Computed values

Task: estimate the r²SCAN result for TbTiPH (P4/nmm, no. 129) (remark: 4f moments left out; the magnetic order is undecided).
Answer: maximum local magnetic moment 0.09 μ_B, magnetisation μ0M 0.00 T, abs(P(EF)) 0.00 % and energy change from FM to the most stable non-FM ordering -1.5 meV per magnetic atom

Q: What does r²SCAN give for Ba3PtZn2 (Pnma)?
A: The ρ_calc is 6.03 g cm⁻³, the energy above the convex hull of competing phases is 49 meV atom⁻¹, the atomization energy per atom is 2.89 eV/atom and the DOS(EF) is 0.62 per eV per atom.